DFT results

When Be5CdTe6 (space group P31m) is calculated with r²SCAN, the εs is 8.7.
We ran r²SCAN on OsSb4 (space group C2221) (remark: doubtful) and found that its εs is 35.4.
When ZnAl2SeTe3 (space group P1) is calculated with r²SCAN, the εs is 9.4.
When SrHOI (space group P6_3mc) (at 3 GPa) is calculated with PBEsol, the εs is 7.1.
When Ga2Al3P3As2 (space group Imm2) (at 2 GPa) is calculated with r²SCAN, the εs is 10.5.
When InAl3Ga2N6 (space group Cm) (-1.5% biaxial strain in the (001) plane) is calculated with PBEsol, the εs is 9.7.
We ran PBEsol on Ra3SrCa2Se3Te3 (space group Cm) and found that its εs is 13.3.
We ran r²SCAN+D4 on CsMgN3O6 (space group R3) and found that its εs is 6.1.
We ran r²SCAN on magnesium hexafluorostannate (space group Fm-3m) (at 4 GPa) and found that its εs is 4.5.
We ran r²SCAN on weberite-type La3TaO7 (space group Cmcm) (-3% uniaxial strain along [010], other dimensions held) and found that its εs is 38.2.
We ran r²SCAN on K3HF2 (space group Immm) and found that its εs is 6.0.
When Bi2InO4F (space group C2/m) is calculated with r²SCAN+D3(BJ), the εs is 35.9.
When CaCdSn2P4 (space group I-4) is calculated with PBEsol (remark: doubtful), the εs is 13.7.
We ran PBEsol on Ga3ScO6 (space group R-3) and found that its εs is 36.2.
When Rb2KAu3Bi2 (space group R-3m) (at 3 GPa) is calculated with r²SCAN (remark: doubtful), the εs is 17.1.
When Cd2HgMgS4 (space group Pmm2) is calculated with PBEsol (remark: doubtful), the εs is 10.9.
We ran PBEsol on La3Tl3S3TeSe2 (space group Cm) and found that its εs is 21.4.
We ran r²SCAN on Li2MgCl2Br2 (space group Cmmm) and found that its εs is 13.1.
We ran r²SCAN on SiSn (space group P6_3mc) (remark: doubtful) and found that its εs is 14.5.
When wurtzite zinc telluride (space group P6_3mc) is calculated with r²SCAN, the εs is 10.2. Experimentally, ZnTe (zincblende, F-43m) has a static permittivity of 10.1 (single crystal).
When KNa2RbAg2Bi2 (space group Pm) is calculated with PBEsol (remark: doubtful), the εs is 18.3.
When Sr2ZnO2Br2 (space group C2/m) (+0.5% biaxial strain in the (100) plane) is calculated with r²SCAN, the εs is 11.0.
When CsRbCaThSe4 (space group P2/m) is calculated with r²SCAN, the εs is 10.4.
When HgZn4Te5 (space group I-4m2) is calculated with PBEsol (remark: doubtful), the εs is 13.8.
We ran PBEsol on Ga2Al3As5 (space group Cm) (at 4 GPa) and found that its εs is 12.3.
When La4Se3SCl4 (space group Pm) (+1.2% biaxial strain in the (001) plane) is calculated with r²SCAN, the εs is 20.8.
When CaMg5Se6 (space group C2/m) (+0.5% biaxial strain in the (100) plane) is calculated with r²SCAN, the εs is 18.2.
We ran PBEsol on Ca2PtSe (space group P4/mmm) (remark: doubtful) and found that its εs is 20.9.
When CsK2Ac3Te6 (space group C2/m) is calculated with r²SCAN, the εs is 11.3.
When NaLiZnSnSe4 (space group Pc) is calculated with PBEsol, the εs is 8.6.
When CdGe2O5 (space group C2/c) is calculated with PBEsol, the εs is 13.4.
When Ca3SnF2 (space group Cmcm) (-0.8% biaxial strain in the (001) plane) is calculated with PBEsol (remark: doubtful), the εs is 24.2.